Calculated properties

According to PET-OMAD-S (machine-learned potential), Al2As7B3Ga2 (space group I-4m2) has an enthalpy of formation of 0.0 eV/atom.